crystal; system; method; remark; result
a 3-layer stack of MoS2 in AbA CaC AcA stacking; sites lettered from the bottom, anions in capitals; rev-vdW-DF2; "not checked against measurements; this method probably binds layers somewhat too strongly"; interlayer binding energy (per interface) 22.67 meV/Å²
PtSSe/SnS2 van der Waals bilayer sliding from AbC AbC to AbC BcA stacking, upper PtSSe layer with S facing SnS2, Se facing vacuum and Pt in between; stacking listed bottom to top, anions in uppercase, layers strained to a common in-plane lattice constant; optB86b-vdW; "not checked against measurements; sensitive to the choice of valence shells"; "interlayer binding energy (in AbC AbC stacking) 22.67 meV/Å²; sliding barrier (out of AbC AbC stacking) 29.12 meV per unit cell; sliding barrier per area (out of AbC AbC stacking) 2.529 meV/Å²; sliding barrier (out of AbC BcA stacking) 18.19 meV per unit cell; peak interlayer shear stress (out of AbC AbC stacking) 600 MPa"
Al2Se3 bilayer (α-In2Se3 type) with the upper layer fourfold side down on the lower layer fourfold side up, sliding from AcBbA BcCaB to AcBbA CaAbC; stacking written from the bottom layer up, anion sites capitalized; rev-vdW-DF2; "not checked against measurements; sensitive to the choice of valence shells"; "interlayer binding energy 16.33 meV/Å²; peak interlayer shear stress 264 MPa"
bilayer heterojunction with a GaSe top layer and a polar CuBiP2Se6 bottom layer; √3×√3 on 1×1, 30° twist, polar layer lattice-matched by strain, its polarization P directed away from GaSe, contact at its Cu-free surface; rev-vdW-DF2; "not checked against measurements; sensitive to the choice of valence shells"; "interlayer binding energy 16.46 meV/Å²; interlayer spacing between the facing atomic planes 3.190 Å"
SnSSe/SnSe2 van der Waals bilayer sliding from AbC AbC to AbC BcA stacking, upper SnSSe layer with S facing SnSe2, Se facing vacuum and Sn in between; stacking listed bottom to top, anions in uppercase, layers strained to a common in-plane lattice constant; rev-vdW-DF2; "not checked against measurements; sensitive to the choice of valence shells"; "interlayer binding energy (in AbC AbC stacking) 18.38 meV/Å²; sliding barrier (out of AbC AbC stacking) 39.32 meV per unit cell; sliding barrier per area (out of AbC AbC stacking) 3.150 meV/Å²; sliding barrier (out of AbC BcA stacking) 6.13 meV per unit cell; peak interlayer shear stress (out of AbC AbC stacking) 575 MPa"
bilayer of GaSe-type GaInSe2 (Se-Ga-In-Se from the bottom) on ZrSe2 sliding from AbC AbbA to AbC BccB stacking; stacking listed bottom to top, anions in uppercase, layers strained to a common in-plane lattice constant; optB86b-vdW; "not checked against measurements; sensitive to the choice of valence shells"; "interlayer binding energy (in AbC AbbA stacking) 21.00 meV/Å²; sliding barrier (out of AbC AbbA stacking) 29.72 meV per unit cell; sliding barrier per area (out of AbC AbbA stacking) 2.344 meV/Å²; sliding barrier (out of AbC BccB stacking) 6.44 meV per unit cell; peak interlayer shear stress (out of AbC AbbA stacking) 454 MPa"
a 5-layer stack of WSe2 in AbA BcB CaC AbA BcB stacking; sites lettered from the bottom, anions in capitals; rev-vdW-DF2; "not checked against measurements; sensitive to the choice of valence shells"; interlayer binding energy (per interface) 22.48 meV/Å²
antiparallel bilayer of Bi2Se3 sliding from AbCaB CbAcB to AbCaB AcBaC stacking; stacking written from the bottom layer up, anion sites capitalized; optB86b-vdW; "not checked against measurements; sensitive to the choice of valence shells"; "interlayer binding energy 21.89 meV/Å²; sliding barrier 29.01 meV per unit cell; sliding barrier per area 1.963 meV/Å²; peak interlayer shear stress 420 MPa"
4-layer stack of H-MoTe2 in AbA BcB CbC BcB stacking; stacking written from the bottom layer up, anion sites capitalized; rev-vdW-DF2; "not checked against measurements; sensitive to the choice of valence shells"; interlayer binding energy (per interface) 23.64 meV/Å²
HfSSe/SnS2 van der Waals bilayer sliding from AbC AbC to AbC BcA stacking, upper HfSSe layer with S facing SnS2, Se facing vacuum and Hf in between; stacking listed bottom to top, anions in uppercase, layers strained to a common in-plane lattice constant; rev-vdW-DF2; "not checked against measurements; sensitive to the choice of valence shells"; "interlayer binding energy (in AbC AbC stacking) 17.96 meV/Å²; sliding barrier (out of AbC AbC stacking) 24.39 meV per unit cell; sliding barrier per area (out of AbC AbC stacking) 2.085 meV/Å²; sliding barrier (out of AbC BcA stacking) 6.70 meV per unit cell; peak interlayer shear stress (out of AbC AbC stacking) 417 MPa"
a bilayer of ZrSSe (S-Zr-Se from the bottom) on ZrS2 sliding from AbC AcB to AbC BaC stacking; sites lettered from the bottom, anions in capitals, strained to a common lattice; LDA; "not checked against measurements; the LDA lacks long-range dispersion"; interlayer binding energy (in AbC BaC stacking) 10.83 meV/Å²
4-layer stack of MoSi2N4 in AbBcBbA BcCaCcB CaAbAaC AbBcBbA stacking; stacking written from the bottom layer up, anion sites capitalized; optB86b-vdW; "not checked against measurements; this method probably binds layers somewhat too strongly"; interlayer binding energy (per interface) 26.88 meV/Å²
bilayer of PtSSe (Se-Pt-S from the bottom) on GaS sliding from AbbA BcA to AbbA CaB stacking; stacking listed bottom to top, anions in uppercase, layers strained to a common in-plane lattice constant; rev-vdW-DF2; "not checked against measurements; sensitive to the choice of valence shells"; "interlayer binding energy (in AbbA CaB stacking) 16.99 meV/Å²; sliding barrier (out of AbbA CaB stacking) 18.83 meV per unit cell; sliding barrier per area (out of AbbA CaB stacking) 1.665 meV/Å²; sliding barrier (out of AbbA BcA stacking) 11.92 meV per unit cell; peak interlayer shear stress (out of AbbA CaB stacking) 378 MPa"
bilayer heterojunction with a GaS top layer and a polar CuGaP2Se6 bottom layer; √3×√3 GaS on the Cu side of the 1×1 polar layer, rotated 30°, polar layer strained to match and polarized toward the interface; rev-vdW-DF2; "not checked against measurements; sensitive to the choice of valence shells"; "interlayer binding energy 17.86 meV/Å²; interlayer spacing between the facing atomic planes 3.180 Å"
bilayer of PtSSe (S-Pt-Se from the bottom) on PtSSe (Se-Pt-S from the bottom) sliding from AcB CbA to AcB AcB stacking; stacking written from the bottom layer up, anion sites capitalized; rev-vdW-DF2; "not checked against measurements; sensitive to the choice of valence shells"; "interlayer binding energy (in AcB AcB stacking) 26.30 meV/Å²; sliding barrier (out of AcB AcB stacking) 90.77 meV per unit cell; sliding barrier per area (out of AcB AcB stacking) 7.964 meV/Å²; sliding barrier (out of AcB CbA stacking) 4.89 meV per unit cell; peak interlayer shear stress (out of AcB AcB stacking) 1742 MPa"
antiparallel bilayer of H-WTe2 on GaS sliding from AbbA BaB to AbbA CbC stacking; stacking listed bottom to top, anions in uppercase, layers strained to a common in-plane lattice constant; LDA; "not checked against measurements; the LDA lacks long-range dispersion"; interlayer binding energy (in AbbA BaB stacking) 11.10 meV/Å²
6-layer WS2 film, AbA–CaC–BcB–CaC–AbA–BcB stacked from the bottom; stacking written from the bottom layer up, anion sites capitalized; r2SCAN+rVV10; not checked against measurements; interlayer binding energy (per interface) 22.39 meV/Å²
WSe2/MoSe2/WSe2 trilayer with AbA CaC AbA stacking; stacking listed bottom to top, anions in uppercase, layers strained to a common in-plane lattice constant; rev-vdW-DF2; "not checked against measurements; sensitive to the choice of valence shells"; interlayer binding energy (per interface) 22.46 meV/Å²
bilayer of α-In2Se3-type In2Te3 (fourfold side down) sliding from AbBcA BaAcB to AbBcA CbBaC stacking; stacking written from the bottom layer up, anion sites capitalized; LDA; "not checked against measurements; rough, as the gap is nearly or fully closed; a layer's own planes slip at some shifts, so it may keep its form only by symmetry; the LDA lacks long-range dispersion"; interlayer binding energy (in AbBcA CbBaC stacking) 12.98 meV/Å²
a 4-layer stack of MoSe2 in AbA BcB AbA BaB stacking; sites lettered from the bottom, anions in capitals; rev-vdW-DF2; "not checked against measurements; sensitive to the choice of valence shells"; interlayer binding energy (per interface) 22.73 meV/Å²
parallel two-layer stack of CdCl2 on HfSe2 during interlayer slip from the AbC AbC state to the AbC BcA state; stacking listed bottom to top, anions in uppercase, layers strained to a common in-plane lattice constant; optB86b-vdW; "not checked against measurements; sensitive to the choice of valence shells"; "interlayer binding energy (in AbC AbC stacking) 18.05 meV/Å²; sliding barrier (out of AbC AbC stacking) 17.98 meV per unit cell; sliding barrier per area (out of AbC AbC stacking) 1.471 meV/Å²; sliding barrier (out of AbC BcA stacking) 8.24 meV per unit cell; peak interlayer shear stress (out of AbC AbC stacking) 310 MPa"
3-layer stack of α-In2Se3-type In2S3 (fourfold side down) in AbBcA BcCaB CaAbC stacking; stacking written from the bottom layer up, anion sites capitalized; optB86b-vdW; "not checked against measurements; rough, as the gap is nearly or fully closed; this method probably binds layers somewhat too strongly"; interlayer binding energy (per interface) 20.81 meV/Å²
a bilayer of BiTeCl (Te-Bi-Cl from the bottom) sliding from AbC AcB to AbC BaC stacking; sites lettered from the bottom, anions in capitals; rev-vdW-DF2; "not checked against measurements; sensitive to the choice of valence shells"; "interlayer binding energy (in AbC BaC stacking) 13.81 meV/Å²; sliding barrier (out of AbC BaC stacking) 24.53 meV per unit cell; sliding barrier per area (out of AbC BaC stacking) 1.568 meV/Å²; sliding barrier (out of AbC AcB stacking) 18.19 meV per unit cell; peak interlayer shear stress (out of AbC BaC stacking) 319 MPa"
bilayer of α-In2Se3-type Ga2Te3 (fourfold side down) sliding from AbBcA BcCaB to AbBcA CaAbC stacking; stacking written from the bottom layer up, anion sites capitalized; rev-vdW-DF2; "not checked against measurements; rough, as the gap is nearly or fully closed; a layer's own planes slip at some shifts, so it may keep its form only by symmetry; sensitive to the choice of valence shells"; interlayer binding energy (in AbBcA BcCaB stacking) 19.51 meV/Å²
a bilayer of MoSiGeN4 (N-Si-N-Mo-N-Ge-N from the bottom) on MoSiGeN4 (N-Ge-N-Mo-N-Si-N from the bottom) sliding from AbBcBbA BcCaCcB to AbBcBbA CaAbAaC stacking; sites lettered from the bottom, anions in capitals; optB86b-vdW; "not checked against measurements; this method probably binds layers somewhat too strongly"; "interlayer binding energy 26.88 meV/Å²; sliding barrier 13.39 meV per unit cell; sliding barrier per area 1.773 meV/Å²"
PtSe2(1L)/In2Te3(1L) stack (polar In2Te3, α-In2Se3 prototype); √3×√3 polar layer rotated 30° and strained to the 2×2 PtSe2 lattice, octahedrally coordinated side toward the overlayer, polarization away from it; rev-vdW-DF2; "not checked against measurements; sensitive to the choice of valence shells"; "interlayer binding energy 15.56 meV/Å²; interlayer spacing between the facing atomic planes 3.310 Å"